Simulation summary

Formula; Space group; Method; Energy of antiparallel relative to parallel spins in the random phase approximation [meV per magnetic atom]
Fe2Ni2O9Te2; P321, no. 150; the RPA on the spins' coupling (on r2SCAN+U's orbitals); -123